First-principles data

r2SCAN meta-GGA run on alpha-quartz SiO2 (P3221), Ga on Si's site next to Mg on Si's site, in its lowest form at each charge (remark: depends on the cell's size; not checked against measurements) finished: relaxation volume for q = -1, EF at the VBM = 26.4 Å³, V_rel (q = -1, EF = CBM) = 11.4 Å³, change in formation energy per unit tensile biaxial strain in the (001) plane for charge state -1 with the Fermi level at the valence band maximum = -174 meV/%, strain sensitivity of the defect formation energy under [100] uniaxial tensile stress, signed minimum over orientations (q = -1, Fermi level at VBM) = -106 meV/%, maximum strain derivative of the defect formation energy over orientations, uniaxial tension along [100], charge state -1, Fermi level at the VBM = -18 meV/%